| compound | space group | method | ΔH$_{f}$ [eV atom⁻¹] |
|---|---|---|---|
| Eu$_{5}$Ge$_{2}$Bi$_{2}$ | Cmce | PBE+U | -0.71 |